| Crystal | Space group | Case | Functional | Remark | ΔEf [eV] |
|---|---|---|---|---|---|
| ordered Mg0.25Zn0.75Se0.25Te0.75 | Cm | neutral selenium on the tellurium site (next to 2 Mg and 2 Zn), 32-atom simulation cell, with respect to the elemental phases | SevenNet-l3i5 (machine-learned potential) | - | -0.6 |
| Au3In5Sn | P3m1 | neutral In vacancy (site 4 of 5), 36-atom cell, from the pure elements | DFT (PBEsol) | - | 1.0 |
| Ti2Pt2SSe7 | P3m1 | neutral S-on-Se antisite (site 4 of 7), 36-atom cell, from the pure elements | optB88-vdW | doubtful: it includes the strain energy of another functional's geometry | -0.4 |
| MgYAg6 | C2/m | neutral missing yttrium atom, 32-atom simulation cell, with respect to the elemental phases | PET-MAD-S 1.6 (machine-learned potential) | - | 2.2 |
| La5Al2Sn | I4/mcm | neutral Al-on-Sn antisite, 32-atom cell, from the pure elements | PET-OMAD-S (machine-learned potential) | - | 1.3 |
| V8Rh | I4/mmm | neutral missing vanadium atom (next to 8 V), 27-atom supercell, Rh-rich conditions | rev-vdW-DF2 | doubtful: it includes the strain energy of another functional's geometry | 2.7 |
| KAs4O6Br | P6/mmm | neutral interstitial copper, 36-atom simulation cell, with respect to the elemental phases | MACE-MPA-0+D3(BJ) (machine-learned potential) | - | 0.5 |
| Au2Zn2In | P4/mbm | neutral missing indium atom, 30-atom simulation cell, with respect to the elemental phases | r2SCAN+D3(BJ) | doubtful: it includes the strain energy of another functional's geometry | 0.4 |
| Mn3Si2Te6 | P-31c | neutral tellurium on the silicon site, 44-atom simulation cell, with respect to the elemental phases | MACE-MPA-0 (machine-learned potential) | not the ground state | 0.9 |
| ordered Hf0.8Zr0.2Se1.6Te0.4 | - | neutral missing selenium atom (site 8 of 8) in a sheet, 30-atom simulation cell, with respect to the elemental phases | DFT (PBEsol) | - | 3.2 |
| SrLa2AlO | P4/mmm | neutral missing oxygen atom, 30-atom simulation cell, with respect to the elemental phases | WC | doubtful: it includes the strain energy of another functional's geometry | 7.4 |
| Ti5Ru2C3 | R-3m | neutral Ru vacancy, 40-atom cell, from the pure elements | r2SCAN meta-GGA | - | 1.8 |